Within HSE06, HfTiO4 in P4/nmm is found to have a calculated smallest valence-to-conduction band gap at the same k-point of 2.830 eV. Within mBEEF, CeIrAl4Ge2 in P4/mmm (remark: doubtful) is found to have an enthalpy of formation of -0.67 eV per atom. Ti7In4 in R-3m was studied in PBEsol, where its DOS within ~0.4 eV of E_F equals 1.351 states/eV per atom, its electron spin polarization in an energy window around E_F equals -1.28 % and its highest spin magnetic moment among all atomic sites equals 0.135 μB. NiCo4Ge2 in R-3m (-0.75% (0001) biaxial strain) was studied in r2SCAN (remark: doubtful), where its cell volume per atom equals 11.9 A^3/atom.